Simulation summary

Formula; Symmetry; System; Method; Remark; Orientationally averaged effective hole mass (harmonic average) [mₑ]
Ba4SrO5; I4/m, #87; -; BLYP; -; 1.004
CoAu3C6N6; P-31m, #162; -; MS1; -; 0.950
KNaBeGeCl6; R3, #146; (0001) biaxial strain, ε = -1%; DFT-r2SCAN; doubtful; 4.396
K2LiScBr6; P4/mbm, #127; -; mTASK; -; 1.170